First-principles data

Q: What does r2SCAN+rVV10 shifted to the HSE06 gap give for Fr2NaNpCl6 [Fm-3m]?
A: The onset of direct absorption at 10 per μm is 4.96 eV, the direct absorption at 589 nm is 0.00 per μm and the efficiency of an ideal solar cell 0.5 μm thick by direct absorption is 0.0 %.

Task: estimate the r2SCAN+U shifted to the HSE06 gap result for cubic perovskite RbVF<sub>3</sub>.
Answer: onset of direct absorption at 10 per μm 5.83 eV, direct absorption at 589 nm 0.00 per μm and efficiency of an ideal solar cell 0.5 μm thick by direct absorption 0.0 %

Q: What does r2SCAN+rVV10 shifted to the HSE06 gap give for Fr<sub>2</sub>NaScBr<sub>6</sub> [Fm-3m]?
A: The onset of direct absorption at 10 per μm is 4.86 eV, the direct absorption at 589 nm is 0.00 per μm and the efficiency of an ideal solar cell 0.5 μm thick by direct absorption is 0.0 %.

Task: estimate the r2SCAN shifted to the HSE06 gap result for Na<sub>2</sub>Li<sub>2</sub>IrO<sub>4</sub> [C2/m].
Answer: onset of direct absorption at 10 per μm 1.61 eV and efficiency of an ideal solar cell 0.5 μm thick by direct absorption 23.4 %

Task: estimate the r2SCAN shifted to the HSE06 gap result for RbMgVO<sub>4</sub> [F-43m].
Answer: onset of direct absorption at 10 per μm 5.53 eV, direct absorption at 589 nm 0.00 per μm and efficiency of an ideal solar cell 0.5 μm thick by direct absorption 0.0 %

Task: estimate the r2SCAN shifted to the HSE06 gap result for K<sub>2</sub>AgRhF<sub>6</sub> [Fm-3m].
Answer: onset of direct absorption at 10 per μm 4.53 eV, direct absorption at 589 nm 0.00 per μm and efficiency of an ideal solar cell 0.5 μm thick by direct absorption 0.0 %

Task: estimate the r2SCAN shifted to the HSE06 gap result for Li<sub>4</sub>GaIrO<sub>6</sub> [C2].
Answer: onset of direct absorption at 10 per μm 1.44 eV and efficiency of an ideal solar cell 0.5 μm thick by direct absorption 31.2 %

Task: estimate the r2SCAN+U+rVV10 shifted to the HSE06 gap result for Cs2SnVBr6 [Fm-3m].
Answer: onset of direct absorption at 10 per μm 4.05 eV, direct absorption at 589 nm 0.00 per μm and efficiency of an ideal solar cell 0.5 μm thick by direct absorption 1.4 %

Task: estimate the r2SCAN shifted to the HSE06 gap result for K<sub>4</sub>PaNb<sub>3</sub>O<sub>12</sub> [Im-3m].
Answer: onset of direct absorption at 10 per μm 4.30 eV, direct absorption at 589 nm 0.00 per μm and efficiency of an ideal solar cell 0.5 μm thick by direct absorption 0.5 %

Q: What does r2SCAN shifted to the HSE06 gap give for K<sub>3</sub>Tl<sub>3</sub>OsO<sub>8</sub> [C2/m]?
A: The onset of direct absorption at 10 per μm is 1.41 eV and the efficiency of an ideal solar cell 0.5 μm thick by direct absorption is 30.7 %.

Task: estimate the r2SCAN shifted to the HSE06 gap result for pyrochlore Dy<sub>2</sub>Tc<sub>2</sub>O<sub>7</sub>.
Answer: onset of direct absorption at 10 per μm 3.40 eV, direct absorption at 589 nm 0.00 per μm and efficiency of an ideal solar cell 0.5 μm thick by direct absorption 4.1 %

Q: What does r2SCAN shifted to the HSE06 gap give for Rb<sub>2</sub>PbMgF<sub>6</sub> [Fm-3m]?
A: The onset of direct absorption at 10 per μm is 6.77 eV, the direct absorption at 589 nm is 0.00 per μm and the efficiency of an ideal solar cell 0.5 μm thick by direct absorption is 0.0 %.